crystal & space group & system & functional & remark & result \\
\hline
trigonal CaSn2Te3 & P-3m1 & - & DFT-PBEsol & - & conduction-band effective mass 0.15 mₑ \\
tetragonal Be2SnGeSb4 & I-4 & - & MACE-MPA-0 (machine-learned potential) & - & VRH shear modulus G 24.69 GPa; E_VRH 64.96 GPa; elastic tensor component C11 78.22 GPa; elastic tensor component C12 46.77 GPa; elastic tensor component C13 48.29 GPa; elastic tensor component C33 85.45 GPa \\
thortveitite-type Zn2V2O7 & - & - & DFT (r2SCAN) & - & conduction-band effective mass 1.43 mₑ \\
tetragonal YCrRh6 & P4/mmm & - & MACE-MPA-0 (machine-learned potential) & - & mean atomic volume 15.2 Å³/atom \\
trigonal Mo2CrRuN4 & P-3m1 & P-3m1 ordering, 18% unlike pairs & WC & - & average DOS within approximately ±0.4 eV of the Fermi level 0.683 states/eV per atom \\
triclinic Cu4ZnCdSi2S4Se4 & P1 & uniaxial strain ε = +1% along [010] & N12-SX & - & calculated bandgap 2.04 eV \\
tetragonal Al4SbSe3 & I4/mmm & - & MACE-MPA-0 (machine-learned potential) & - & VRH shear modulus G 33.57 GPa; E_VRH 84.99 GPa; elastic tensor component C11 128.9 GPa; elastic tensor component C12 25.99 GPa; elastic tensor component C13 25.10 GPa; elastic tensor component C33 133.9 GPa \\
RuCoCuAl & P4mm & +6.75% shear strain between [001] and [110] & HSE12s & doubtful: the run may have ended in a false, metastable or unconverged electronic or spin state & average DOS within approximately ±0.2 eV of the Fermi level 0.273 states/eV per atom; spin polarization P close to the Fermi level -26.95 %; maximum local spin moment 1.858 μ_B \\